{"formula": "Gd3MnAlS7", "sg": "P63", "case": "at 600 K", "xc": "r²SCAN", "lattice thermal conductivity within one 100 nm grain (a) [W/(m K)]": 0.74, "lattice thermal conductivity within one 100 nm grain (b) [W/(m K)]": 0.74, "lattice thermal conductivity within one 100 nm grain (c) [W/(m K)]": 1.0}
{"formula": "FeSeS", "sg": "P21/c", "case": "at 300 K", "xc": "r²SCAN", "lattice thermal conductivity within one 100 nm grain (a) [W/(m K)]": 13, "lattice thermal conductivity within one 100 nm grain (b) [W/(m K)]": 14, "lattice thermal conductivity within one 100 nm grain (c) [W/(m K)]": 14}
{"formula": "Sc2Se2Te", "sg": "#71", "case": "evaluated at temperature T = 600 K", "xc": "r²SCAN+rVV10", "lattice thermal conductivity within one 100 nm grain (a) [W/(m K)]": 2.4, "lattice thermal conductivity within one 100 nm grain (b) [W/(m K)]": 2.8, "lattice thermal conductivity within one 100 nm grain (c) [W/(m K)]": 1.4}
{"formula": "GaO6SbZr", "sg": "#102", "case": "evaluated at temperature T = 300 K", "xc": "r²SCAN", "lattice thermal conductivity within one 100 nm grain (a) [W/(m K)]": 6.9, "lattice thermal conductivity within one 100 nm grain (b) [W/(m K)]": 6.9, "lattice thermal conductivity within one 100 nm grain (c) [W/(m K)]": 6.6}